DFT results

| crystal | symmetry | case | theory | remark | result |
|---|---|---|---|---|---|
| hexagonal SbVSe4 | P-6m2 | - | LDA | - | DOS near EF (about ±0.4 eV) 0.569 states/eV per atom; spin polarization ratio near the Fermi energy -12.55 %; maximum site-projected spin moment 0.783 μ_B |
| monoclinic ordered Ge0.4Sn0.6 | C2/m | neutral Ge_Sn defect (next to 3 Ge and 1 Sn), 30 atoms/cell | LDA | - | DOS near EF (about ±0.4 eV) 0.104 states/eV per atom |
| orthorhombic CuAl4 | Immm | - | optB88-vdW | - | DOS near EF (about ±0.4 eV) 0.394 states/eV per atom |
| orthorhombic ordered W0.5Mo0.5Pt | Pmm2 | - | GGA-PBEsol | - | DOS near EF (about ±0.4 eV) 0.650 states/eV per atom; G_VRH 159.5 GPa; E_Hill 409.3 GPa; Hill-averaged Poisson ratio 0.283 |
| B1 yttrium arsenide | - | Te_As defect, substituted fraction x = 1/16 | GGA-PBEsol | - | DOS near EF (about ±0.4 eV) 0.141 states/eV per atom |
| orthorhombic Ti3CN2 | Immm | neutral v_Ti defect (site 1 of 2), 30 atoms/cell | GGA-PBEsol | - | DOS near EF (about ±0.4 eV) 0.271 states/eV per atom |
| rhombohedral PbCdTe2 | R-3m | neutral Te_Pb defect, 28 atoms/cell | GGA-PBEsol | - | DOS near EF (about ±0.4 eV) 0.277 states/eV per atom |
| hexagonal LiRhB2 | P-6m2 | P_B defect, substituted fraction x = 1/12 | GGA-PBEsol | doubtful: the average over energy may be far from the value at the Fermi level itself, and can even change the other way | DOS near EF (about ±0.4 eV) 0.367 states/eV per atom |
| tetragonal LaSnPb2 | P4/mmm | - | rSCAN | doubtful: the average over energy may be far from the value at the Fermi level itself, and can even change the other way | DOS near EF (about ±0.4 eV) 0.568 states/eV per atom |
| tetragonal Ti2CN | P4/mmm | O_N defect, 10% O doping | GGA-PBE | - | DOS near EF (about ±0.4 eV) 0.315 states/eV per atom |
| VSnSe4 | P2/m | neutral Cu interstitial, 24-atom cell | PBE+D3(BJ) | - | DOS near EF (about ±0.4 eV) 0.482 states/eV per atom; spin polarization ratio near the Fermi energy 8.60 %; total spin moment ms of the cell 0.777 μ_B; maximum site-projected spin moment 1.139 μ_B |
| ZrMoSe2Te2 | P3m1 | Sb substituting for Se (next to 3 Zr), 25% Sb | rev-vdW-DF2 | - | DOS near EF (about ±0.4 eV) 0.476 states/eV per atom |
| hexagonal BiCu | P63/mmc | neutral v_Bi defect, 32 atoms/cell | GGA-PBE | doubtful | DOS near EF (about ±0.4 eV) 0.422 states/eV per atom |
| rhombohedral Li4Au2SiSn | R3m | neutral v_Sn defect, 32 atoms/cell | AM05 | - | DOS near EF (about ±0.4 eV) 0.271 states/eV per atom |
| Li3Mg3Ag2 | Amm2 | Sn substituting for Li (site 1 of 2), 1 in 12 | GGA-PBEsol | - | DOS near EF (about ±0.4 eV) 0.355 states/eV per atom |
| monoclinic C2Si3 | Cm | - | GGA-PBEsol | - | DOS near EF (about ±0.4 eV) 0.206 states/eV per atom |